crystal	symmetry	case	theory	remark	WF [eV]
CoMn	Pm-3m	(110) surface, 7.9 Å film	GGA-PBEsol	-	4.80
VPtNi	Imm2	(100) surface, 5.3 Å film	GGA-PBEsol	-	4.74
(100)-oriented VTiGe2 surface	Imm2, orthorhombic	6.4 Å film	GGA-PBEsol	-	3.91
(010)-oriented platinum digermanide surface	Pnnm, orthorhombic	15.7 Å film	GGA-PBEsol	-	4.60
(010)-oriented PdPtGeSi surface	Pmc2_1, orthorhombic	18.5 Å film	r²SCAN	-	4.74
PdNi	C2/m	(001) surface, 13.0 Å film	DFT-LDA	-	5.24
TaZrHfSe6	-	Vac_Se[0] defect (next to 1 Hf and 2 Zr) in a sheet, 27-atom cell	GGA-PBEsol	-	5.01
(010)-oriented NbTaB2 surface	Amm2, orthorhombic	9.8 Å film	GGA-PBEsol	-	4.15
(10-10)-oriented manganese monoselenide surface	P6_3/mmc, hexagonal	6.5 Å film	GGA-PBEsol	not the ground state	4.77
(010)-oriented marcasite-type ruthenium diantimonide surface	Pnnm, orthorhombic	10.0 Å film	r²SCAN	-	4.73
(100)-oriented PtK3O2 surface	P4_2/mnm, tetragonal	6.3 Å film	GGA-PBE	-	2.40
Cu2Al3	Immm	(001) surface, 13.9 Å film	GGA-PBEsol	-	4.20
(010)-oriented Mo2WC3 surface	Cm, monoclinic	8.7 Å film	r²SCAN	-	4.40
(001)-oriented lacunar spinel GaMo4S8 surface	F-43m, cubic	9.7 Å film	AM05	doubtful	4.84
(110)-oriented L10 CuAu surface	-	16.0 Å film	GGA-PBE	-	4.99
(001)-oriented Pt2Mo-type Ni2V surface	Immm, orthorhombic	11.3 Å film	GGA-PBE	-	4.31
1T-PtSSe	-	2D sheet, 4 layers	PBE+D3(BJ)	doubtful	5.59
HfReSi	P-62m	(10-10) surface, 6.0 Å film	r²SCAN	-	4.25
YAuPb	F-43m	(110) surface, 7.1 Å film	revPBE	-	3.88
(10-10)-oriented Sc2YN3 surface	P-3m1, trigonal	11.3 Å film	GGA-PBEsol	-	3.64
LiHg3	P63/mmc	(0001) surface, 9.4 Å film	DFT-LDA	-	4.35
(11-20)-oriented Si2CGe surface	R3m, rhombohedral	5.0 Å film	GGA-PBEsol	-	4.88
(001)-oriented rock-salt scandium monoselenide surface	-	5.4 Å film	r²SCAN	-	3.31
(11-20)-oriented Al3ZnC3 surface	R3m, rhombohedral	8.4 Å film	GGA-PBEsol	-	4.90